Computed values

r2SCAN+rVV10 gives orthorhombic CrMnTe2I (Pnma) a density of 5.80 g/cm³ and a cohesive energy of the solid of 3.25 eV per atom.

PET-MAD corrected by r2SCAN, by classical dynamics gives tetragonal NbLaO4 (I4_1/amd) (temperature: 1200) a linear thermal expansivity α averaged over 300–1200 K in molecular dynamics with a DFT-corrected ML force field of 4.2 10⁻⁶/K.

r2SCAN gives BaPd2Cu3 (P6/mmm) a bulk modulus of 95 GPa.

r2SCAN predicts that VCr2B2 (Cmmm) has a ΔH_f of -0.50 eV per atom.